DFT results

[HSE06-D3(BJ)//r²SCAN+rVV10 with a ωB97M-V cluster correction] α-cristobalite SiO2(101) with 4.9 single silanols per nm², reaction O-Ti(OEt)3* + H2O → O-Ti(OH)(OEt)2* + EtOH (co-reactant's ligand exchange; following O-H* + Ti(OEt)4 → O-Ti(OEt)3* + EtOH; the grafted Ti is bonded to one O of the surface), 1.63 nm² cell (remark: not checked against measurements): adsorption energy prior to reaction (negative values indicate binding) = -0.68 eV, overall reaction energy ΔE (isolated reactants → isolated products) = 0.32 eV, reaction energy ΔEr before product desorption, referenced to the separated reactants = -0.59 eV, desorption energy E_des of the gaseous product = 0.91 eV
[DD-PBE0 on HSE06 geometries] m-hafnium oxide, Zr replacing Hf complexed with N at an interstitial site (Zr_Hf–N_i), charge 0, spin 1/2, about C1 symmetry, nucleus: Hf with 7 O at 2.07 to 2.29 Å and 1 N at 2.21 Å, 2.21 Å from the atom with the most spin (remark: this charge is never the stable one; the isotropic part lacks core polarization): isotropic component of the ¹⁷⁷Hf hyperfine tensor = -11.7 MHz, ¹⁷⁷Hf anisotropic hyperfine parameter b (A∥ = a + 2b) = -0.20 MHz